First-principles data

DFT-LDA run on B2 RuAl(110) slab (Pm3̄m), thickness t = 16.8 Å finished: vacuum work function = 5.01 eV
DFT (PBEsol) run on ordered CdS₀.₄Se₀.₄Te₀.₂ (I4̄m2) finished: hole effective mass m_h* harmonically averaged over directions = 0.165 m_e, VRH shear modulus G = 15.72 GPa, E_VRH = 42.93 GPa, elastic modulus C11 = 81.15 GPa, elastic modulus C12 = 33.60 GPa
DFT (PBEsol) run on Ga4N2PAs (P3m1), neutral Ga-on-P antisite, 32-atom cell finished: mean density of states in a window of roughly ±0.4 eV centred on E_F = 0.122 states/eV per atom
DFT (PBEsol) run on strontium calcium fluoride (SrCa₂F₆) (P3̄m1), (101̄0) surface plane, thickness t = 6.8 Å finished: VBM depth below vacuum = 7.59 eV
PET-OMat-S (machine-learned potential) run on hafnium tin sulfide (HfSnS₄) (Imma), aluminum substituting for tin, substituted fraction x = 1/4 finished: substitutional energy = -0.85 eV
DFT (PBEsol) run on Pt2AgCu3 (Amm2), (010) surface, 7.4 Å film finished: calculated band gap = 0.00 eV
r2SCAN meta-GGA run on Si₃CGe₂ (Cm), nitrogen substituting for carbon (site 2 of 2), substituted fraction x = 1/6 finished: mean density of states in a window of roughly ±0.4 eV centred on E_F = 0.080 states/eV per atom
PET-OMat-S (machine-learned potential) run on sodium aluminum silicide (NaAlSi) (P4/nmm), iron substituting for aluminum, 1-in-8 doping, with +0.75% equibiaxial strain parallel to (001) finished: substitutional energy = 0.51 eV